interstitial O defect near the interface between SiO2 and Si(001) under a 1.5% tensile biaxial strain, on the amorphous SiO2 side of interface 2 at 5.1 Å, 1 O + 1 Si neighbours in the 0 state and 2 Si in the -2 state
functional: TASK
remark: one site in one model; the defect moves or rebonds away from this site; not converged with the cell's size; its depth differs with its charge; the same calculation in HSE06 missed its lab check
transition level above valence band of Si (-1/-2): 0.04 eV

Si vacancy near the Si4O5N2/Si(001) interface, depth in Si = 1.0 Å, relative to interface 1
functional: TASK
remark: one site in one model; the same calculation in HSE06 missed its lab check
transition level above valence band of Si (+1/0): 0.18 eV

near-interface O vacancy complexed with 2 H atoms at HfO2/Si(001), 1.1 Å deep in a-HfO2 from interface 1 (top (001) surface of Si)
functional: HISS
remark: one site in one model; the same calculation in HSE06 missed its lab check
transition level above valence band of Si (+2/0): 1.19 eV

an N vacancy near the interface of Si3N4 on Si(001), 0.3 Å into the amorphous Si3N4 from interface 1
functional: HISS
remark: one site in one model; the carrier is trapped on other atoms nearby; the defect moves or rebonds away from this site; the same calculation in HSE06 missed its lab check
transition level above valence band of Si (0/-1): 0.71 eV

near-interface N vacancy complexed with 2 H atoms at Si2N2O/Si(001), depth in Si = 0.2 Å, relative to interface 1
functional: r²SCAN
remark: one site in one model; one charge is only metastable; the same calculation in HSE06 missed its lab check
transition level above valence band of Si (0/-1): 0.77 eV

Si vacancy near the HfSiO4/Si(001) interface, on the Si side, 1.8 Å from interface 1 (HfSiO4 on the top (001) face of Si), site with 4 Si nearest neighbors
functional: HISS
remark: one site in one model; a metastable level in HSE06; a nearby site is lower; a lower state of another sort isn't counted; the defect moves or rebonds away from this site; its rebonding leaves an atom further out short of a bond; not converged with the cell's size; the same calculation in HSE06 missed its lab check
transition level above valence band of Si (-1/-2): 1.27 eV